* the aqueous equilibrium [Cu(H2O)6]²⁺ + C2H2N3⁻ ⇌ [Cu(C2H2N3)(H2O)4]⁺ + 2 H2O, ligand, in any protonation state: 1,2,3-triazole: LC-ωPBE-D3(BJ)/SMD//B3LYP-D4 with no outer waters (remark: the same calculation in ωB97M-V/SMD missed its lab check; the method's mean absolute error on like measurements is 8.8 log units) decadic logarithm of the complexation constant at 25 °C 16.7
* the gas-phase dissociative electron attachment e⁻ + C3F6 → CF3CFCF⁻ + F, parent molecule: hexafluoropropene: r²SCAN-D4//ωB97X-D3(BJ) (remark: not checked against measurements) thermodynamic energy threshold E_thr at 0 K 2.76 eV
* oxygen-vacancy–hydrogen complex near the interface of an amorphous Al2O3 film on amorphous InGa3Zn2O8, depth in a-InGa3Zn2O8 = 0.8 Å, relative to interface 2: hybrid DFT (HSE06) (remark: one site in one model; shallow levels aren't counted; the passivant doesn't stay bonded at the defect; includes a wider rearrangement of the stack) stable charge state across the a-InGa3Zn2O8 band gap 3 e
* gas-phase dissociation ZnH(OMe)⁺ → ZnH + OCH3⁺ (rearranged): ωB97M-V//ωB97X-D3(BJ) (remark: not checked against measurements) D(0 K) 1.52 eV
* an isolated pair of neutral As and Kr atoms, lowest electronic state found, relative to the separate atoms: scalar-relativistic PBE0 (remark: not checked against measurements) interatomic potential energy U(r) at r = 1.3 Å 46.35 eV, interatomic potential energy U(r) at r = 1.4 Å 31.56 eV, interatomic potential energy U(r) at r = 1.5 Å 21.55 eV, interatomic potential energy U(r) at r = 1.6 Å 14.80 eV, interatomic potential energy U(r) at r = 1.8 Å 7.216 eV, interatomic potential energy U(r) at r = 2 Å 3.822 eV
* the reaction RuO(Me-amd)* → RuO* + Me-amd* on Ru(0001), Me-amd: N,N'-dimethylacetamidinate: harmonic transition-state theory on optB88-vdW//rev-vdW-DF2 (remark: the same calculation in rev-vdW-DF2 missed its lab check on barriers) log10 of the forward rate constant in s⁻¹ at 200 °C 9.4, log10 of the forward rate constant in s⁻¹ at 300 °C 10.3, log10 of the forward rate constant in s⁻¹ at 400 °C 10.8, lg(k_rev/s⁻¹) at 300 °C, site-normalised, unit coverages 9.1
* polar orthorhombic (Pca21) HfO2 with Ca on 6.25% of the cation sites and compensating vacancies on 3.12% of the O sites, (111) film at +2% biaxial strain, one quasi-random Hf30Ca2O62 cell, single domain, axis 1 the long one and 3 along the polarization as counted from fluorite: DFT (r2SCAN) (remark: not checked against measurements) e33 -1.13 C m⁻², e31 -2.37 C m⁻², e32 -1.79 C m⁻², e15 -0.37 C m⁻², e24 0.55 C m⁻²
* Si(100)-(2×1) surface made up of H–Si–Si–OH dimers with all OH groups on one side of the row, band of the rock of CH3 bonded to Si (the highest in wavenumber of 3 such; 3 modes per cell) at the reacting site after the step O-H* + SiMe3(NMe2) → O-SiMe3* + HNMe2, 1.2 nm² supercell: DFT-PBEsol (remark: the product may have lower forms) intensity-weighted average harmonic wavenumber 831 cm⁻¹